Relaxed structures from a DFT study of the gas-phase abstraction Co(acac)2 + NH2 → Co(CH3C(O)CHC(CH2)O)(acac) + NH3; acac: acetylacetonate

They can include metastable forms and fragments. Learned potentials proposed many of the starting structures.

The products' complex (10 C, 1 Co, 16 H, 1 N and 4 O atoms, quintet), relaxed in ωB97X-D3(BJ):
32
pbc="F F F"
Co -0.763 -0.419 -0.081
C -1.617 3.444 1.972
H -0.845 3.31 2.746
H -1.602 4.484 1.621
H -2.59 3.23 2.442
C -1.37 2.441 0.863
O -1.437 1.227 1.173
C -1.093 2.922 -0.447
H -1.065 4.003 -0.593
C -0.911 2.104 -1.586
C -0.736 2.769 -2.842
H -0.604 2.174 -3.749
H -0.728 3.859 -2.904
H -3.161 -1.566 0.493
O -0.899 0.812 -1.58
C 3.107 -0.904 1.673
H 2.825 -1.004 2.733
H 3.417 0.141 1.518
H 3.951 -1.571 1.454
C 1.894 -1.185 0.813
O 0.883 -0.455 1.052
C 1.97 -2.208 -0.155
H 2.915 -2.746 -0.239
C 0.917 -2.614 -0.999
C 1.147 -3.762 -1.959
H 0.39 -4.541 -1.777
H 2.151 -4.198 -1.869
H 0.998 -3.397 -2.987
O -0.244 -2.103 -1.031
N -2.328 -1.355 1.03
H -2.011 -2.214 1.466
H -2.56 -0.677 1.749

The reactants' complex (10 C, 1 Co, 16 H, 1 N and 4 O atoms, quintet), relaxed in ωB97X-D3(BJ):
32
pbc="F F F"
Co 0.407 0.27 0.123
C -2.503 3.453 0.331
H -1.939 4.125 0.997
H -3.039 4.047 -0.421
H -3.228 2.91 0.956
C -1.548 2.455 -0.283
O -0.889 1.754 0.542
C -1.452 2.365 -1.686
H -2.072 3.03 -2.287
C -0.601 1.471 -2.356
C -0.573 1.462 -3.867
H -1.259 2.197 -4.308
H 0.455 1.667 -4.204
H -0.836 0.453 -4.221
O 0.18 0.635 -1.8
C 2.812 -3.286 -0.094
H 2.535 -3.697 -1.077
H 3.743 -2.715 -0.232
H 2.986 -4.111 0.61
C 1.719 -2.348 0.365
O 1.501 -1.349 -0.38
C 0.997 -2.648 1.541
H 1.263 -3.547 2.096
C -0.125 -1.919 1.957
C -0.944 -2.4 3.131
H -0.544 -3.321 3.575
H -1.979 -2.573 2.796
H -0.977 -1.606 3.892
O -0.554 -0.854 1.401
N 1.846 1.141 0.895
H 1.811 2.104 1.211
H 2.808 0.834 0.798
